1T-PtSe₂ (space group P3̄m1, trigonal), +1.5% equibiaxial strain in (0001), other strain components zero by rev-vdW-DF2 => DOS within ~0.2 eV of E_F 0.248 states/eV per atom, average Fermi velocity 4.282 10⁵ m/s, strain energy per atom 6.469 meV per atom, mean biaxial stress (tension positive) 3.305 GPa
B-Nb₂O₅ (space group C2/c, monoclinic), uniaxial [010] strain of -1% by GGA-PBE => conduction-band effective mass 1.19 m_e [measured: Nb2O5 (α): electron mass 4 m_e (oxygen-deficient, n-type, Seebeck effect)]
alpha-GaN, +1% equibiaxial strain in (0001), other strain components zero by Stillinger-Weber (force field) => strain energy per atom 3.506 meV per atom, mean biaxial stress (tension positive) 4.815 GPa
trigonal Sn₂Si₄CGe₅ (space group P3m1, trigonal) by PET-OMat-S (machine-learned potential) => volume 22 Å³/atom
trigonal InBN₂ (space group P3m1, trigonal) by GGA-PBEsol => conduction-band effective mass 0.17 m_e
monoclinic ScBiFe₂O₆ (space group C2/m, monoclinic) by PBE+U => total magnetic moment per atom 0.9 Bohr magnetons per atom
MgSc₂Se₄, sheet by GGA-PBEsol => electron affinity 4.2 eV
LuAl2 (space group Fd-3m), on the lattice of YAl2 by GGA-PBE => average nearest-neighbor distance ⟨d_NN⟩ 2.944 angstrom, average distance from the Lu site to its 16 nearest neighbors 3.301 angstrom
tetragonal Pb₅STe₄ (space group I4/mmm, tetragonal), -1.5% (001) biaxial strain by GFN1-xTB (tight binding) => strain energy per atom 10.36 meV per atom, mean biaxial stress (tension positive) -3.896 GPa
monoclinic Ag₂SnCSiO₇ (space group P2₁/m, monoclinic) by GGA-PBE => conduction-band effective mass 0.44 m_e
rhombohedral MoCo (space group R3̄m, rhombohedral), -0.75% (0001) biaxial strain by GGA-PBE => total magnetic moment per atom 0.0 Bohr magnetons per atom
rhombohedral RuNi (space group R3̄m, rhombohedral), +1.6% (0001) biaxial strain by GGA-PBE => DOS within ~0.2 eV of E_F 1.439 states/eV per atom, average Fermi velocity 3.541 10⁵ m/s, strain energy per atom 9.986 meV per atom, mean biaxial stress (tension positive) 8.005 GPa